formula  system  functional  remark  log10 of the first-order rate constant for reaction of the adsorbed species, in s⁻¹, at 250 °C
amorphous SiO₂ surface bearing 4.1 OH groups per nm²  reaction [CH3O3S]* + Hf(NMe2)4 → NMe2* + [CH3O3S]Hf(NMe2)3 (Hf(NMe2)4 = tetrakis(dimethylamido)hafnium) at a full inhibitor layer of methanesulfonic acid (bound by MeSO3H + OH* → CH3SO3* + H2O; 3.4 per nm²), less one molecule per cell,, 1.45 nm² surface unit cell, gas-phase pressure of 10 Pa  transition-state theory on rev-vdW-DF2//r2SCAN+rVV10  not checked against measurements; a higher saddle may lie on the way; an unconfirmed saddle; one patch of a glass that a learned potential made; the slab has a lower form; with estimated vibrations  11.0
a-Si₃N₄ with an areal density of 4.3 per nm² for NH₂ and 4.3 per nm² for NH  reaction [C2F3O2]* + HfCl4 → Cl* + [C2F3O2]HfCl3 at a full inhibitor layer of CF3COOH (bound by CF3COOH + NH2* → C2O2F3* + NH3; 3.4 per nm²), less one molecule per cell,, 1.16 nm² surface unit cell, gas-phase pressure of 10 Pa  transition-state theory on rev-vdW-DF2//r2SCAN+rVV10  not checked against measurements; its edge-sharing tetrahedra may be unusually reactive; one patch of a glass that a learned potential made; the slab has a lower form; with estimated vibrations  -5.2
amorphous HfO₂ surface bearing 6.7 OH groups per nm²  reaction C5H13O2Si* + H2O → C5H14O3Si + H* at a full inhibitor layer of trimethoxy(propyl)silane (bound by Si(nPr)(OMe)3 + H* → SiC5H13O2* + CH4O; 2.5 per nm²), 1.19 nm² surface unit cell, gas-phase pressure of 10 Pa  transition-state theory on ωB97M-V//r2SCAN+rVV10  r2SCAN+rVV10 missed its lab check on layers' densities and losses; a higher saddle may lie on the way; one patch of a glass that a learned potential made; with estimated vibrations  -2.8
bare W(110) slab  reaction [C3H8N]* + HfCl4 → Cl* + [C3H8N]HfCl3* at a full inhibitor layer of trimethylamine (bound by NMe3 → C3H8N* + ½ H2; 3.4 per nm²), 1.48 nm² surface unit cell, gas-phase pressure of 10 Pa  transition-state theory on rev-vdW-DF2//r2SCAN+rVV10  not checked against measurements; includes a rearrangement of the surface; the top may be a constrained point on the way into the layer; with estimated vibrations  5.2